HfRhPtPd [Pmmm] | DFT (PBEsol) | cell volume per atom: 15.3 Å^3/atom
Ba2SrBi2 [P-3m1] | DFT (PBEsol) | lowest ω_opt(Γ) (< 0 if imaginary): 48.53 cm⁻¹ | orientation-averaged phonon thermal conductivity at room temperature: 0.884 W/m-K | phonon thermal conductivity perpendicular to the c-axis at room temperature: 0.815 W/m-K | c-axis phonon thermal conductivity κph at room temperature: 1.020 W/m-K | directionally averaged lattice thermal conductivity at room temperature without isotope scattering: 0.884 W/m-K
Rb2PdF3Cl [Amm2], constrained to the K2PdF3Cl lattice | r²SCAN+D3(BJ)-ATM (remark: without LO-TO splitting) | highest optical phonon frequency at Γ: 531 cm⁻¹
Ca3MgAg2 [P4/mmm] | r²SCAN+SOC | theoretical E_gap: 0.00 eV
Nb2AlC [R-3m], -1.5% (0001) biaxial strain | HSE06 hybrid DFT | density of states N(E) averaged over approximately EF ± 0.2 eV: 0.480 states/eV per atom | mean magnitude of the group velocity on the Fermi surface: 4.885 10⁵ m/s | strain-induced change in total energy: 7.773 meV/atom | average of the two in-plane principal stresses (tension taken as positive): -5.650 GPa
BaAlAuGa2 [Imm2] | PET-OMat-S (machine-learned potential) (remark: without LO-TO splitting) | highest optical phonon frequency at Γ: 225 cm⁻¹
ordered Ga0.5Al0.5P0.75Sb0.25 [R3m] | HSE06 hybrid DFT | theoretical E_gap: 0.86 eV
ordered CaMg2Te1.5S1.5 [C2/m] | GAM | cell volume per atom: 25.7 Å^3/atom
KO4Cl [I-42m] | DFT-LDA | theoretical E_gap: 5.72 eV [experiment: KO4Cl (Pnma): band gap = 6.0 eV (approximate value)]
P2Se [P2_1/m], +1.5% (001) biaxial strain | revM11 | theoretical E_gap: 4.29 eV
Cr3N2 [R-3m], -0.8% [1-100] uniaxial strain | DFT (PBEsol) (remark: without LO-TO splitting) | highest optical phonon frequency at Γ: 656 cm⁻¹
YCu [Pm-3m] | optB88-vdW | density of states N(E) averaged over approximately EF ± 0.4 eV: 0.727 states/eV per atom